Computed values

Task: estimate the PBE result for SnGe2SeTe2 [P3m1] (remark: without LO-TO splitting).
Answer: maximum zone-center phonon frequency (no LO-TO splitting) 172 cm⁻¹

Q: What does PBEsol give for the half-Heusler BiNiY(110) surface [F-43m, No. 216] (6.8 Å film) (remark: doubtful)?
A: The work function Φ is 3.7 eV.